Simulation summary

formula	symmetry	theory	density of electronic states g(E) within roughly 0.2 eV on either side of the Fermi level [states/eV per atom]
TaNbRu	Fmmm	TM	0.992
HfZnIn2	P4/mmm	optB86b-vdW	0.347
Zr2CoSi2	Immm	LDA	0.620
Zr2B	R3m	vdW-DF2	0.851